Computed values

DFT (LDA) predicts that the indium gallium aluminum nitride InGaAlN3 (space group #36) has a cell volume per atom of 12 Å^3/atom.

DFT (LDA) gives Pb4SSe2Te (space group #160) a calculated lowest direct band-gap energy E_dir of 0.389 eV.